Within scalar-relativistic r²SCAN, an isolated pair of neutral Rb and Ir atoms (lowest electronic state found) is found to have a highest occupied orbital energy (2.4 Å apart) of -3.97 eV. an isolated neutral Ar–Se atom pair (lowest electronic state found) was studied in scalar-relativistic r²SCAN, where its highest occupied orbital energy (0.5 Å apart) equals -3.94 eV, its highest occupied orbital energy (0.6 Å apart) equals -3.92 eV, its highest occupied orbital energy (0.7 Å apart) equals -3.37 eV, its highest occupied orbital energy (0.8 Å apart) equals -3.86 eV, its highest occupied orbital energy (0.9 Å apart) equals -3.95 eV and its highest occupied orbital energy (1 Å apart) equals -4.04 eV.